Simulation summary

Formula  Symmetry  Case  Method  Remark  Result
trigonal CSi3  P3m1  neutral missing Si atom (V_{Si}) (site 8 of 9), 36-atom cell  LDA  -  DOS near EF (about ±0.4 eV) 0.169 states/eV per atom
rhombohedral Al2Ta3W3  R32  Si dopant on an Al site (Si_{Al}), 25% Si  LDA  doubtful  DOS near EF (about ±0.4 eV) 0.611 states/eV per atom
trigonal SSeTi  P3m1  neutral missing Ti atom (V_{Ti}), 27-atom cell  LDA  -  DOS near EF (about ±0.4 eV) 0.348 states/eV per atom
cubic Cd3PbSe4  Pm-3m  -  SCAN  -  DOS near EF (about ±0.4 eV) 0.131 states/eV per atom
YCoGa5  P4/mmm  -  GGA-PBE  -  DOS near EF (about ±0.4 eV) 0.343 states/eV per atom
BeGeAsP  Pm  neutral Ge interstitial, 32-atom cell  GGA-PBE  -  DOS near EF (about ±0.4 eV) 0.171 states/eV per atom
monoclinic Mo4Se3Te5  Pm  -  GGA-PBE  -  DOS near EF (about ±0.4 eV) 0.361 states/eV per atom
antifluorite dimagnesium plumbide  -  Al dopant on a Pb site (Al_{Pb}), 12.5% Al  r²SCAN  -  DOS near EF (about ±0.4 eV) 0.139 states/eV per atom
Ga3AsSb2  P3m1  neutral Sb interstitial, 24-atom cell  GGA-PBE  -  DOS near EF (about ±0.4 eV) 0.144 states/eV per atom
Sc8Al7Au  Fd-3m  far pair  r2SCAN+SOC  -  DOS near EF (about ±0.4 eV) 0.588 states/eV per atom
trigonal S2SeSn2Te  P3m1  In dopant on a Sn site (In_{Sn}) (next to 3 S and 3 Se), 1 in 8  r2SCAN+rVV10  -  DOS near EF (about ±0.4 eV) 0.226 states/eV per atom
rhombohedral CuCrSe2 (copper chromium diselenide)  R3m  -  r²SCAN  -  DOS near EF (about ±0.4 eV) 0.153 states/eV per atom; degree of spin polarisation around EF 73.20 %; maximum atom-resolved spin moment 3.183 μ_B